{"compound": "3C polytype of SiC (F-43m) with gallium substituting for 6.25% of the carbon at a dopant density of 3.0×10²¹ cm⁻³", "system": "neutral dopants in a periodic supercell, undoped r2SCAN lattice parameters, without SOC", "method": "r²SCAN", "remark": "not checked against measurements; its carriers are neither clearly free nor bound; the valence band edge is ill-defined", "calculated mean energy of the lowest impurity band in the gap (above the valence band edge) [eV]": 0.66, "calculated bottom of the lowest impurity band in the gap (above the valence band edge) [eV]": 0.46, "calculated top of the lowest impurity band in the gap (above the valence band edge) [eV]": 1.37, "filling of the lowest impurity band in the gap [%]": 98, "share on Ga of the lowest impurity band in the gap [%]": 32, "share on Ga's neighbors of the lowest impurity band in the gap [%]": 27}
{"compound": "SnO2 (P42/mnm) with Se on 2.08% of the O sites (1.1×10²¹ cm⁻³)", "system": "periodic array of neutral dopants, at the undoped r2SCAN lattice, site symmetry m, no spin-orbit coupling", "method": "r²SCAN", "remark": "not checked against measurements; another form is close in energy, and other methods may prefer it", "calculated mean energy of the lowest impurity band in the gap (above the valence band edge) [eV]": 0.22, "calculated bottom of the lowest impurity band in the gap (above the valence band edge) [eV]": 0.16, "calculated top of the lowest impurity band in the gap (above the valence band edge) [eV]": 0.30, "filling of the lowest impurity band in the gap [%]": 100, "share on Se of the lowest impurity band in the gap [%]": 23, "share on Se's neighbors of the lowest impurity band in the gap [%]": 9}
{"compound": "P63mc 4H-SiC with 6.25% Ge occupancy of the C sublattice (3.0×10²¹ cm⁻³)", "system": "neutral dopant in a periodic supercell, hexagonal site with 4 Si neighbors, undoped r2SCAN lattice parameters, 3m site symmetry, without SOC", "method": "r²SCAN", "remark": "not checked against measurements; another form is close in energy, and other methods may prefer it; the valence band edge is ill-defined", "calculated mean energy of the lowest impurity band in the gap (above the valence band edge) [eV]": 0.18, "calculated bottom of the lowest impurity band in the gap (above the valence band edge) [eV]": -0.23, "calculated top of the lowest impurity band in the gap (above the valence band edge) [eV]": 1.51, "filling of the lowest impurity band in the gap [%]": 100, "share on Ge of the lowest impurity band in the gap [%]": 29, "share on Ge's neighbors of the lowest impurity band in the gap [%]": 22}
{"compound": "Sn-doped 3C-SiC (F-43m, 7.6×10²⁰ cm⁻³, 1.56% of C sites substituted)", "system": "neutral dopants in a periodic supercell, undoped r2SCAN lattice parameters, without SOC", "method": "HSE06 on r2SCAN geometries", "remark": "not checked against measurements", "calculated mean energy of the lowest impurity band in the gap (above the valence band edge) [eV]": 0.62, "calculated bottom of the lowest impurity band in the gap (above the valence band edge) [eV]": 0.52, "calculated top of the lowest impurity band in the gap (above the valence band edge) [eV]": 1.22, "filling of the lowest impurity band in the gap [%]": 100, "share on Sn of the lowest impurity band in the gap [%]": 36, "share on Sn's neighbors of the lowest impurity band in the gap [%]": 22}